Calculated properties

[rev-vdW-DF2] H-covered Si(001)-2×1, band of the symmetric B-H stretch of BH2 bonded to two Ge (one mode per cell) at the reacting site after the step BH3(g) + H* → BH2* + H2(g) (at a surface Ge atom next to Ge), 2.4 nm² cell (remark: not checked against measurements; the product may have lower forms): infrared intensity (per cell, field normal to the surface) = 20 km/mol
[r²SCAN+rVV10] OH-terminated amorphous SiO2 (4.1 OH nm⁻²), band of the symmetric C-H stretch of CH3 bonded to C (one mode per cell) at the reacting site after the step O-H* + Si(nPr)Cl3 → O-Si(nPr)Cl2* + HCl, 1.5 nm² cell (remark: not checked against measurements; one small patch, and a learned potential made the glass; the product may have lower forms): infrared intensity (per cell, field normal to the surface) = 5.0 km/mol